Task: estimate the optB88-vdW//rev-vdW-DF2 result for CH3CCH2_ads → CH3CCH_ads + H_ads on aluminum-terminated theta-phase CuAl2(001) (remark: the same calculation in rev-vdW-DF2 missed its lab check).
Answer: activation barrier from the adsorbed reactant 1.08 eV

Task: estimate the rev-vdW-DF2 result for acac loss from adsorbed MoO2(acac), giving MoO2* + acac*, on Mo(110) (acac: acetylacetonate) (remark: this method missed its lab check; the barrier may be too low, as DFT didn't follow the whole path; an earlier saddle may be higher).
Answer: activation barrier from the adsorbed reactant 0.80 eV

Q: What does rev-vdW-DF2 give for *CH3C(CH2)CH3 → *CH3C(CH)CH3 + *H over Ru(0001) (remark: this method missed its lab check)?
A: The activation barrier from the adsorbed reactant is 0.24 eV and the energy of the transition state relative to the gas-phase reactant is -1.24 eV.

Q: What does optB88-vdW//rev-vdW-DF2 give for the bond-breaking step that turns adsorbed CH3CH2CH2CH2 into adsorbed CH3CH2CH2CH plus hydrogen adatom on N/Ti-terminated TiN(100) (remark: the same calculation in rev-vdW-DF2 missed its lab check)?
A: The activation barrier from the adsorbed reactant is 2.05 eV.

Q: What does RPBE//rev-vdW-DF2 give for the reaction Rh(CH3NC(CH3)NCH2)* → Rh* + CH3NC(CH3)NCH2* on Rh(111)?
A: The activation barrier from the adsorbed reactant is 0.26 eV.

Task: estimate the r²SCAN+rVV10//rev-vdW-DF2 result for the reaction NH2* → NH* + H* on Al/Co-terminated CoAl(110) (remark: the same calculation in rev-vdW-DF2 missed its lab check; the slab's lower magnetic state isn't used).
Answer: activation barrier from the adsorbed reactant 0.51 eV

Task: estimate the optB88-vdW//rev-vdW-DF2 result for Al(CH2CHCH2)(CH3)2* dissociation into Al(CH3)2* and CH2CHCH2* on the Al/Ni-terminated NiAl(110) surface (remark: the same calculation in rev-vdW-DF2 missed its lab check; the saddle has no imaginary mode on a rigid slab).
Answer: activation barrier from the adsorbed reactant 0.21 eV and energy of the transition state relative to the gas-phase reactant -1.09 eV

Q: What does RPBE//rev-vdW-DF2 give for the reaction cyclo[C(CH2CH3)(Si)CHCHCHCH]* → (EtCp)* + Si* on Si-terminated IrSi(011) (axes b < a < c)?
A: The activation barrier from the adsorbed reactant is 0.61 eV.

Q: What does rev-vdW-DF2 give for the reaction Si(CH3)3(OC(CF3)(CHC(CF3)(O)))* → hfac* + Si(CH3)3* on Ir(111) (hfac: hexafluoroacetylacetonate) (remark: this method missed its lab check)?
A: The activation barrier from the adsorbed reactant is 1.16 eV and the energy of the transition state relative to the gas-phase reactant is -0.92 eV.

Task: estimate the rev-vdW-DF2 result for SiHCl3(a) → SiCl3(a) + H(a) on Si-terminated CoSi2(111) predosed to a coverage of 9.0 Cl atoms/nm² (periodic surface cell of 1.12 square nanometres) (remark: this method missed its lab check on clean surfaces' barriers; the surface itself rearranges; the barrier may be too high, as the path starts above the reactants' lowest state; the layer rearranges into a higher form than its reference, and a lower one may exist; may include a further rebuilding of the surface).
Answer: activation barrier from the adsorbed reactant 2.66 eV

Q: What does rev-vdW-DF2 give for cleavage of hydrogen from surface-bound CH2NH, with CHNH and H both staying adsorbed, on NiSi2(111) terminated by silicon (remark: this method missed its lab check)?
A: The activation barrier from the adsorbed reactant is 0.93 eV and the energy of the transition state relative to the gas-phase reactant is -0.49 eV.

Q: What does RPBE//rev-vdW-DF2 give for the surface reaction CHCHCHCHCH* → CHCHCCHCH* + H* on the Si-terminated PtSi(011) surface (axes b < a < c)?
A: The activation barrier from the adsorbed reactant is 0.95 eV.

Task: estimate the optB88-vdW//rev-vdW-DF2 result for the reaction cyclo[C(CHCH3)CHCHCHCH]* → cyclo[C(CHCH2)CHCHCHCH]* + H* on Al/Ir-terminated IrAl(110) (remark: the same calculation in rev-vdW-DF2 missed its lab check).
Answer: activation barrier from the adsorbed reactant 0.71 eV and energy of the transition state relative to the gas-phase reactant -1.51 eV

Task: estimate the optB88-vdW//rev-vdW-DF2 result for the reaction SiOC(CH3)(CHC(CH3)(O))* → acac* + Si* on Ni/Si-terminated NiSi(111) (acac: acetylacetonate) (remark: the same calculation in rev-vdW-DF2 missed its lab check; the surface itself rearranges; the barrier may be too low, as DFT didn't follow the whole path).
Answer: activation barrier from the adsorbed reactant 0.59 eV

Task: estimate the r²SCAN+rVV10//rev-vdW-DF2 result for the reaction CH3C* → CH3* + C* on N-terminated ε-TaN(10-11) (remark: the same calculation in rev-vdW-DF2 missed its lab check).
Answer: activation barrier from the adsorbed reactant 1.84 eV

Task: estimate the optB88-vdW//rev-vdW-DF2 result for cleavage of hydrogen from surface-bound CH2NH, with CH2N and H both staying adsorbed, on TaSi2(10-12) terminated by silicon (remark: the same calculation in rev-vdW-DF2 missed its lab check; the surface itself rearranges).
Answer: activation barrier from the adsorbed reactant 0.94 eV and energy of the transition state relative to the gas-phase reactant -1.13 eV